Compound	Case	Theory	Ge-Si Wiberg bond order (bond to the leaving group)	Intrinsic atomic orbital charge on the central Ge [e]	Intrinsic atomic orbital charge on the leaving Si [e]
transition state 2 of the aqueous-phase Ge(SiH3)2F-SiH3 + HF reaction (Ge–Si scission, cluster model of SiGe)	3 further explicit waters, etchant at 1 mol/L, associative path; at this point: Ge-Si breaks and H transfer	ωB97M-V/SMD//B3LYP-D4	0.06	0.92	-0.16
intermediate in the aqueous oxidation of the Ge-Si bond of GeH2(OH)-SiH3 (a cluster model of SiGe) by HO2⁻	3 further explicit waters, etchant at 1 mol/L, multistep oxidation; at this point: with the bond whole	ωB97M-V/SMD//B3LYP-D4	0.92	0.57	0.54